Al(110) surface carrying 6.7 adsorbed hydrogen atoms per nm², with no termination before adsorption, removal of one surface atom as AlH3(g), in-plane supercell area: 0.90 nm2 by RPBE//r²SCAN+rVV10 (remark: not checked against measurements; a rebuilt layer, which a real surface needn't reach; an upper bound) -> energy required for removal at the least strongly held site found, any ligands being taken from the surface 1.13 eV
MgO(111) (hydroxylated, initial bridging OH: 13.1 nm⁻², HF adsorbed: 4.4 nm⁻²), removal of one surface atom as MgF2(g), in-plane supercell area: 0.92 nm2 by r²SCAN+rVV10 (remark: not checked against measurements; a rebuilt layer, which a real surface needn't reach; an upper bound) -> energy required for removal at the least strongly held site found, any ligands being taken from the surface 7.94 eV
originally bare rutile-type TiO2(110) slab with 2.6 O nm⁻² removed and 2 Br added in place of each, removal of one surface atom as TiBr4(g), in-plane supercell area: 1.15 nm2 by rev-vdW-DF2//r²SCAN+rVV10 (remark: not checked against measurements; a rebuilt layer, which a real surface needn't reach; an upper bound; sensitive to the slab's thickness) -> energy required for removal at the least strongly held site found, any ligands being taken from the surface 3.40 eV
initially bare Mo(110), after adsorbing 3.6 F per nm², removal of one surface atom as Mo(g), 0.84 nm² cell by r²SCAN+rVV10 (remark: not checked against measurements; an upper bound) -> energy required for removal at the least strongly held site found, any ligands being taken from the surface 7.10 eV
initially bare InP(110), after adsorbing 5.4 Cl per nm², removal of one surface atom as PCl3(g), 1.47 nm² cell by HSE06//r²SCAN+rVV10 (remark: not checked against measurements; a rebuilt layer, which a real surface needn't reach; an upper bound) -> energy required for removal at the least strongly held site found, any ligands being taken from the surface 2.83 eV
amorphous Al2O3 with F (rearranged, 1.8 HF adsorbed per nm²), removal of one surface atom as H2O(g), in-plane supercell area: 1.11 nm2 by rev-vdW-DF2//r²SCAN+rVV10 (remark: not checked against measurements; a rebuilt layer, which a real surface needn't reach; an upper bound; one patch of a glass that a learned potential made) -> energy required for removal at the least strongly held site found, any ligands being taken from the surface 1.53 eV
(010)-oriented NiSi (Pnma axes, b shortest) with 14.2 hydrogen atoms per square nanometer adsorbed on its previously bare surface, removal of one surface atom as Ni(g), in-plane supercell area: 1.13 nm2 by r²SCAN+rVV10 (remark: not checked against measurements; a rebuilt layer, which a real surface needn't reach; an upper bound; the starting surface has a lower form) -> energy required for removal at the least strongly held site found, any ligands being taken from the surface 5.93 eV
Au(100) surface carrying 11.9 adsorbed bromine atoms per nm², with no termination before adsorption, removal of one surface atom as AuBr(g), in-plane supercell area: 1.34 nm2 by rev-vdW-DF2//r²SCAN+rVV10 (remark: not checked against measurements; a rebuilt layer, which a real surface needn't reach; an upper bound) -> energy required for removal at the least strongly held site found, any ligands being taken from the surface 2.13 eV
Ru(10-10) surface carrying 4.4 adsorbed oxygen atoms per nm², with no termination before adsorption, removal of one surface atom as RuO3(g), in-plane supercell area: 0.92 nm2 by rev-vdW-DF2//r²SCAN+rVV10 (remark: not checked against measurements; an upper bound; r2SCAN+rVV10's magnetism here may be an artefact) -> energy required for removal at the least strongly held site found, any ligands being taken from the surface 8.66 eV
H-covered Ge(100) at 6.3 H atoms/nm², starting from the clean p(2×2) buckled-dimer surface, removal of one surface atom as GeH2(g), in-plane supercell area: 1.28 nm2 by rev-vdW-DF2//r²SCAN+rVV10 (remark: not checked against measurements; an upper bound) -> energy required for removal at the least strongly held site found, any ligands being taken from the surface 4.26 eV
RuAl (110) surface, bare before adsorption, with 12.0 × 10¹⁴ O atoms/cm² adsorbed, removal of one surface atom as Ru(g), in-plane supercell area: 1.00 nm2 by r²SCAN+rVV10 (remark: not checked against measurements; a rebuilt layer, which a real surface needn't reach; an upper bound; r2SCAN+rVV10's magnetism here may be an artefact; this coverage is unstable against its neighbours, or a lower structure was missed) -> energy required for removal at the least strongly held site found, any ligands being taken from the surface 7.07 eV
initially bare AlN(10-10), after adsorbing 6.5 HF per nm², removal of one surface atom as AlF3(g), 0.93 nm² cell by HSE06//r²SCAN+rVV10 (remark: not checked against measurements; an upper bound) -> energy required for removal at the least strongly held site found, any ligands being taken from the surface 7.20 eV
bare GaAs(110), removal of one surface atom as Ga(g), 1.35 nm² cell by HSE06//r²SCAN+rVV10 (remark: not checked against measurements; an upper bound) -> energy required for removal at the least strongly held site found, any ligands being taken from the surface 4.70 eV
Ni(111) surface carrying 6.4 adsorbed hydrogen atoms per nm², with no termination before adsorption, removal of one surface atom as Ni(g), in-plane supercell area: 0.62 nm2 by RPBE//r²SCAN+rVV10 (remark: not checked against measurements; an upper bound; its electronic state is in doubt) -> energy required for removal at the least strongly held site found, any ligands being taken from the surface 5.15 eV
rearranged form of bare C54-TiSi2(001), removal of one surface atom as Ti(g), in-plane supercell area: 1.57 nm2 by rev-vdW-DF2//r²SCAN+rVV10 (remark: not checked against measurements; an upper bound) -> energy required for removal at the least strongly held site found, any ligands being taken from the surface 7.10 eV
monolayer MoS2 with 5.7 F per nm² adsorbed, removal of one surface atom as MoF6(g), in-plane supercell area: 1.40 nm2 by rev-vdW-DF2//r²SCAN+rVV10 (remark: not checked against measurements; a rebuilt layer, which a real surface needn't reach; an upper bound; its electronic state is in doubt) -> energy required for removal at the least strongly held site found, any ligands being taken from the surface -0.99 eV
Cu(110) surface carrying 8.4 adsorbed iodine atoms per nm², with no termination before adsorption, removal of one surface atom as Cu(g), in-plane supercell area: 0.72 nm2 by RPBE//r²SCAN+rVV10 (remark: not checked against measurements; a rebuilt layer, which a real surface needn't reach; an upper bound) -> energy required for removal at the least strongly held site found, any ligands being taken from the surface 3.09 eV
initially clean diamond(100)-(2×1) with symmetric dimers after adsorption of 4.0 H atoms per nm², removal of one surface atom as CH(g), in-plane supercell area: 1.01 nm2 by RPBE//r²SCAN+rVV10 (remark: not checked against measurements; an upper bound; its electronic state is in doubt; r2SCAN+rVV10's magnetism here may be an artefact) -> energy required for removal at the least strongly held site found, any ligands being taken from the surface 9.82 eV
initially bare cubic TaN(100), after replacing 7.8 N per nm² by O, removal of one surface atom as NO(g), in-plane supercell area: 0.77 nm2 by RPBE//r²SCAN+rVV10 (remark: not checked against measurements; a rebuilt layer, which a real surface needn't reach; an upper bound; its electronic state is in doubt; the starting surface has a lower form) -> energy required for removal at the least strongly held site found, any ligands being taken from the surface 7.40 eV
Si(110):H (one H per top Si atom) after 2.4 nm⁻² of the H is displaced by Br, removal of one surface atom as SiBr(g), in-plane supercell area: 1.25 nm2 by RPBE//r²SCAN+rVV10 (remark: not checked against measurements; an upper bound) -> energy required for removal at the least strongly held site found, any ligands being taken from the surface 4.44 eV
rearranged OH-terminated amorphous Ta2O5 after adsorption of 6.3 HF/nm², removal of one surface atom as H2O(g), in-plane supercell area: 1.27 nm2 by RPBE//r²SCAN+rVV10 (remark: not checked against measurements; a rebuilt layer, which a real surface needn't reach; an upper bound; one patch of a glass that a learned potential made) -> energy required for removal at the least strongly held site found, any ligands being taken from the surface 0.40 eV
Ir(111) surface carrying 7.9 adsorbed bromine atoms per nm², with no termination before adsorption, removal of one surface atom as IrBr(g), in-plane supercell area: 0.76 nm2 by rev-vdW-DF2//r²SCAN+rVV10 (remark: not checked against measurements; an upper bound) -> energy required for removal at the least strongly held site found, any ligands being taken from the surface 7.01 eV
SiO2(0001) α-quartz slab, initially clean with siloxane termination, following replacement of oxygen by chlorine (3.5 O nm⁻², 2 Cl for each), removal of one surface atom as SiCl4(g), in-plane supercell area: 1.44 nm2 by rev-vdW-DF2//r²SCAN+rVV10 (remark: not checked against measurements; a rebuilt layer, which a real surface needn't reach; an upper bound) -> energy required for removal at the least strongly held site found, any ligands being taken from the surface 4.16 eV
rearranged form of fluorinated β-Ga2O3(010), with terminal F and bridging F, after replacing 4.4 O per nm² by 2 F each, removal of one surface atom as GaF3(g), in-plane supercell area: 1.37 nm2 by RPBE//r²SCAN+rVV10 (remark: not checked against measurements; a rebuilt layer, which a real surface needn't reach; an upper bound) -> energy required for removal at the least strongly held site found, any ligands being taken from the surface 2.24 eV
initially bare TiN(100), after replacing 5.6 N per nm² by 3 F each, removal of one surface atom as NF3(g), 0.71 nm² cell by RPBE//r²SCAN+rVV10 (remark: not checked against measurements; a rebuilt layer, which a real surface needn't reach; an upper bound) -> energy required for removal at the least strongly held site found, any ligands being taken from the surface 15.19 eV
amorphous HfO2 with F (rearranged, 1.7 HF adsorbed per nm²), removal of one surface atom as H2O(g), in-plane supercell area: 1.20 nm2 by rev-vdW-DF2//r²SCAN+rVV10 (remark: not checked against measurements; a rebuilt layer, which a real surface needn't reach; an upper bound; one patch of a glass that a learned potential made) -> energy required for removal at the least strongly held site found, any ligands being taken from the surface 1.23 eV
initially bare Pt(111), after adsorbing 3.7 H per nm², removal of one surface atom as PtH(g), 0.80 nm² cell by RPBE//r²SCAN+rVV10 (remark: not checked against measurements; an upper bound; r2SCAN+rVV10's magnetism here may be an artefact) -> energy required for removal at the least strongly held site found, any ligands being taken from the surface 4.96 eV
W(110) surface carrying 14.2 adsorbed oxygen atoms per nm², with no termination before adsorption, removal of one surface atom as WO3(g), in-plane supercell area: 0.85 nm2 by r²SCAN+rVV10 (remark: not checked against measurements; an upper bound) -> energy required for removal at the least strongly held site found, any ligands being taken from the surface 10.09 eV
hydroxylated wurtzite ZnO(0001), with 5.6 bridging OH per nm², after adsorbing 5.5 HCl per nm², removal of one surface atom as ZnCl2(g), 1.08 nm² cell by r²SCAN+rVV10 (remark: not checked against measurements; a rebuilt layer, which a real surface needn't reach; an upper bound; the polar slab has an unscreened field) -> energy required for removal at the least strongly held site found, any ligands being taken from the surface 3.98 eV
4H-SiC(0001), with one H on each top Si atom, after replacing 6.1 H per nm² by F, removal of one surface atom as SiF(g), 0.98 nm² cell by r²SCAN+rVV10 (remark: not checked against measurements; an upper bound; on the hexagonally stacked one of this polytype's two terraces) -> energy required for removal at the least strongly held site found, any ligands being taken from the surface 9.66 eV
initially bare Si0.5Ge0.5(100), with buckled dimers (p(2×2)), after adsorbing 13.1 F per nm², removal of one surface atom as GeF(g), 1.23 nm² cell by r²SCAN+rVV10 (remark: not checked against measurements; a rebuilt layer, which a real surface needn't reach; an upper bound; one random arrangement of the alloy) -> energy required for removal at the least strongly held site found, any ligands being taken from the surface 3.80 eV
Ag(111) surface carrying 6.9 adsorbed iodine atoms per nm², with no termination before adsorption, removal of one surface atom as Ag(g), in-plane supercell area: 0.86 nm2 by RPBE//r²SCAN+rVV10 (remark: not checked against measurements; a rebuilt layer, which a real surface needn't reach; an upper bound) -> energy required for removal at the least strongly held site found, any ligands being taken from the surface 2.52 eV